Simulation summary

the gas-phase DI channel e⁻ + CoFCl → 2e⁻ + CoF⁺ + Cl was studied in B2GP-PLYP-D3(BJ)//ωB97X-D3(BJ) (remark: not checked against measurements), where its thermodynamic threshold energy at 0 K equals 12.93 eV.
Within DFT-r2SCAN, Al migration by the interstitial mechanism in HfO2 [Pca21] (path: the lowest for long-range travel along one line, charge +1) (remark: a rival form or path lies close; not checked against measurements) is found to have an energy barrier to migration with the cell volume changed hydrostatically by -1.5% of 2.181 eV, an E_m at -2% biaxial (001) in-plane strain of 2.172 eV, an E_m at +2% biaxial (001) in-plane strain of 1.814 eV and a migration energy at -1% strain under uniaxial stress along [100] of 2.151 eV.
Within RPBE//rev-vdW-DF2, *CHCHCHCHCHO + *O → *CCHCHCHCHO + *OH on Ni(111) (remark: not checked against measurements) is found to have a reaction energy relative to isolated adsorbed species, without coadsorbate interactions of 0.20 eV.
Within DFT-r2SCAN, the Si PKA in silicon nitride (Si3N4) (β-Si3N4 structure, supercell of 182 atoms at 0 K, struck atom bound to 4 N and launched with 39.1 eV at approx. 3° to [11-20], 25° from the vector to a bonded atom, N at forward distance 1.6 Å and lateral offset 0.7 Å, one simulation) (remark: not checked against measurements) is found to have a trajectory's peak potential energy above that of the defect-free crystal of 33.20 eV.
a free-standing (110) film of 4 cation layers cut from rutile (P42/mnm) TiO2 (2×1 cell, with 2 × (O replaced by NH) on each face per 38 Å² cell) was studied in r²SCAN+rVV10 (remark: not checked against measurements), where its average Bader charge per cation in cation layer 1 from each surface, both sides averaged equals 2.28 e and its average Bader charge per cation in cation layer 2 from each surface, both sides averaged equals 2.34 e.
An O atom (bonded to 1 In, 1 Ga and 1 Zn; 2.68 Å from the defect) at interstitial H (charge -1; as a hydroxyl; nearest metals Zn at 2.4 Å, In at 2.7 Å, Zn at 2.8 Å, In at 2.9 Å and In at 2.9 Å) in a-InGaZnO4 (low density, 5.24 g/cc) was studied in HSE06 on r²SCAN geometries (remark: such values missed their lab check; a learned potential made the glass; it may ionize in a larger cell; metals trap two of the electrons, and in HSE06 such forms are almost never as stable as charge +1), where its ¹⁷O quadrupole coupling C_Q (eQV_zz/h) equals 5.03 MHz.
a short-circuited Rh(111)/Hf0.5Zr0.5O2(111)/Rh(111) capacitor with the film in the ferroelectric Pca2_1 phase (single-domain ordered-alloy film of 8 cation layers, abrupt interfaces, fcc-Rh coherently strained to the film, cubic fluorite as the polarization reference) was studied in PBEsol on r²SCAN+rVV10 geometries (remark: the same calculation in r2SCAN+rVV10 missed its lab check; includes any change in the interface's bonding), where its ΔΦ_B for electrons (P away from electrode − P toward electrode) equals -0.10 eV.
N(CH3)3 on Cu(111) was studied in rev-vdW-DF2 (remark: this method missed its lab check), where its adsorption energy ΔE_ads (exothermic negative) equals -0.82 eV and its formation energy (gas-phase references: CH4, NH3, H2) equals 1.80 eV.
Within r²SCAN+rVV10, Y-doped wurtzite AlN with Y on 33.3% of cation sites ((0001) epitaxial film, +3% biaxial strain, alloy modeled by one Al32Y16N48 SQS) (remark: not checked against measurements) is found to have an open-circuit LA velocity along c, v_L^D of 7.87 km/s.
a free-standing (110) film of 4 cation layers cut from rutile (P42/mnm) GeO2 (at +2% biaxial strain, bare) was studied in r²SCAN+rVV10 (remark: not checked against measurements; the k-mesh can miss a band edge), where its ionization energy averaged over both surfaces equals 8.17 eV, its EA (average of both surfaces) equals 6.36 eV and its calculated E_g (counting any surface states) equals 1.82 eV.
Within LAK + Landauer transport, the hcp Ru(0001) / D513 Cu2Al3(11-20) junction (listed from the bottom up, matched at 11:2 surface cells, strained by up to 2%, each crystal's close-packed rows turned from the last one's by 1°) (remark: the same calculation in r2SCAN missed its lab check on sharp joins of pure metals; an idealized interface) is found to have an areal resistance of 3.26 fΩ m², a mean electron reflection probability for incidence from the lower Ru of 86.8 %, a mean electron reflection probability for incidence from the upper Cu2Al3 of 58.6 % and a specific Landauer conductance (per unit area) of 0.2232 ×10¹⁵ S/m².
Mg2Ni3P [R-3m] (averaged over orientations, single crystal with fully diffuse surfaces) was studied in r²SCAN + a Boltzmann size-effect model (remark: not checked against measurements; its bulk resistivity comes from a calculation that missed its lab check), where its ρ_film (5 nm, 295 K) equals 34.2 μΩ·cm, its ρ_film (10 nm, 295 K) equals 27.1 μΩ·cm, its ρ_film (20 nm, 295 K) equals 23.4 μΩ·cm and its ρ_film (50 nm, 295 K) equals 21.2 μΩ·cm.
Within r²SCAN+rVV10, zinc blende GaN with Zn on 16.7% of the cation sites and Si on 16.7% of the cation sites (stress-free, one quasi-random Ga32Zn8Si8N48 cell) (remark: the same calculation in HSE06 missed its lab check) is found to have a calculated E_g (counting any defect levels) of 1.99 eV.
iPrOH adsorbed on bare α-MoO3(010) (molecular adsorbate, areal density 0.77 nm⁻²) was studied in r²SCAN+rVV10, where its adsorbate net charge from Bader analysis equals 0.04 e and its adsorbate-induced shift of the vacuum level equals -0.47 eV.
the reaction Ru(acac)2(CO)2(g) + 2 SiH4(g) → Ru(s) + 2 SiH3OC(CH3)(CHC(CH3)(O))(g) + 1/4 Hacac(g) + 3/4 CO2(g) (Hacac: acetylacetone (enol), acac: acetylacetonate) was studied in r²SCAN+rVV10//rev-vdW-DF2 (remark: this method missed its lab check, putting depositions too far uphill), where its electronic energy of reaction equals -1.29 eV, its ΔG_rxn (200 °C, each gas at 1 bar) equals -1.21 eV, its ΔG_rxn (300 °C, each gas at 1 bar) equals -1.23 eV and its ΔG_rxn (400 °C, each gas at 1 bar) equals -1.26 eV.
Within DFT-r2SCAN, an H atom (neighbours Ga at 1.61 Å (which has 3 O), Zn at 1.79 Å (4 O); nearest O at 2.71 and 2.76 Å) at an O vacancy holding two H (charge 0; as two H on metals; the missing O was bonded to 2 Ga and 1 Zn; nearest metals Zn at 1.9 Å, Ga at 1.9 Å, Ga at 2.1 Å, Ga at 3.0 Å and Ga at 3.1 Å) in non-crystalline In–Ga–Zn oxide with [In]:[Ga]:[Zn] = 1:1:4 (remark: such values missed their lab check, which had only other elements; a learned potential made the glass; includes a lasting rearrangement of the glass) is found to have a nuclear quadrupole coupling constant C_Q of ²H of 0.090 MHz and an electric field gradient asymmetry parameter of 0.11.
the gas-phase dissociative electron attachment e⁻ + MnCpF → MnF + Cp⁻ was studied in B2GP-PLYP-D3(BJ)//ωB97X-D3(BJ) (remark: not checked against measurements), where its thermodynamic threshold energy at 0 K equals 1.46 eV.
Within binary-encounter-Bethe (BEB) theory on Hartree-Fock orbitals with an ωB97M-V threshold, gaseous NiF3 (name: nickel trifluoride) (remark: not checked against measurements; its ionization threshold is unsure; Hartree-Fock's electronic state may differ from DFT's) is found to have an electron-impact ionization rate constant (Maxwellian EEDF, T_e = 2 eV) of 7.2e-18 m³/s, an electron-impact ionization rate constant (Maxwellian EEDF, T_e = 3 eV) of 1.4e-16 m³/s, an electron-impact ionization rate constant (Maxwellian EEDF, T_e = 5 eV) of 2e-15 m³/s and an electron-impact ionization rate constant (Maxwellian EEDF, T_e = 10 eV) of 1.9e-14 m³/s.
Within TASK, AlMgSi [Pnma] (remark: not checked against measurements) is found to have a Fermi surface area (both spin channels included) of 19.4 Å⁻², a ⟨v_F⟩ of 10.3 ×10⁵ m/s and a N(E_F) of 0.221 states/(eV atom).
Within DFT-r2SCAN, an O atom (bonded to 2 In and 1 Zn; 3.55 Å from the defect) at an O vacancy (charge +2; the missing O was bonded to 2 In and 1 Zn; nearest metals In at 2.6 Å, In at 2.6 Å, Zn at 2.9 Å, Ga at 3.1 Å and In at 3.5 Å) in non-crystalline In–Ga–Zn oxide with [In]:[Ga]:[Zn] = 3:1:1 (remark: not checked against measurements; a learned potential made the glass; includes a lasting rearrangement of the glass; without the cell's charged background, about 0.2 eV higher per unit of positive charge; with the core hole its sign may differ) is found to have a ΔE_B(O 1s, initial state) with respect to the pristine-film O average of -0.49 eV and an O 1s BE shift (initial state only, same atom, defective minus pristine) of 0.05 eV.
Within ωB97M-V//ωB97X-D3(BJ), the Hf(OH) + Cl channel of gas-phase HfCl(OH) dissociation (remark: not checked against measurements; the spin-orbit correction may lower a closed shell slightly too much) is found to have a bond dissociation energy at 0 K of 5.20 eV.
Cl-decorated O vacancy near the interface of amorphous Al2O3 on amorphous InGaZnO4 (a-InGaZnO4 side of interface 1, d = 2.4 Å) was studied in DFT-HSE06 (remark: one site in one model; not checked against measurements), where its dissociation energy for release of a free Cl atom, defect charge q = +1 in both initial and final states equals 3.89 eV.
Within ωB97X-D3(BJ), gaseous HOI⁻ (doublet, anion of: hypoiodous acid) is found to have an ω_harm (mode 1 of 3, numbered by increasing wavenumber) of 214 cm^-1, an ω_harm (mode 2 of 3, numbered by increasing wavenumber) of 644 cm^-1 and an ω_harm (mode 3 of 3, numbered by increasing wavenumber) of 3825 cm^-1.
Within transition-state theory on r²SCAN+rVV10, the reaction PhPO3H2 → C6H6O3P* + H* (by C-H scission; PhPO3H2 = phenylphosphonic acid) on clean Mo(110) surface (at a gas pressure of 10 Pa, in a 1.12 nm² simulation cell) (remark: this method missed its lab check on sticking probabilities; with estimated vibrations) is found to have a log10 of the forward prefactor in s⁻¹ at 250 °C, with the adsorbed state as the initial state of 13.0 and a log10 of the rate constant from the adsorbed state in s⁻¹ at 250 °C of 5.2.